According to r²SCAN with the coupling to phonons, ScPtIn (P-62m) has a Sommerfeld coefficient γ in r2SCAN of 10.07 mJ/(mol K²).
According to DFT-r2SCAN, hexagonal SiN2 (P-6m2) has a density of 3.97 g/cm³, an energy above competing phases of 1020 meV/atom and a cohesive energy of 4.73 eV/atom.
At the Boltzmann equation in PET-MAD, on a structure that the potential relaxed and DFT didn't level, Sc2O2S (P63/mmc) (temperature: 300) shows a mean lattice thermal conductivity at 300 K by the Boltzmann equation in a learned potential of 13.98 W/(m K), a lattice thermal conductivity in its best direction at 300 K by the Boltzmann equation in a learned potential of 16.05 W/(m K), a lattice thermal conductivity in its worst direction at 300 K by the Boltzmann equation in a learned potential of 9.84 W/(m K), a ratio of the best direction's lattice thermal conductivity to the worst's at 300 K by the Boltzmann equation in a learned potential of 1.63, a mean lattice thermal conductivity with one isotope of each element at 300 K by the Boltzmann equation in a learned potential of 14.13 W/(m K) and a mean width of the phonons, as a share of their frequency, at 300 K by the Boltzmann equation in a learned potential of 1.04 %.
At the DFT-HSE06 level, CuPdO2 (I4122) (temperature: 300) shows a share of the heat-carrying phonons' scattering that is by four-phonon collisions at 300 K by the Boltzmann equation in HSE06 of 8.1 %, a free path beyond which half of the heat is carried at 300 K by the Boltzmann equation in HSE06 of 229.7 nm and a rise in the lattice thermal conductivity in HSE06 at 300 K with one isotope of each element of 6.8 %.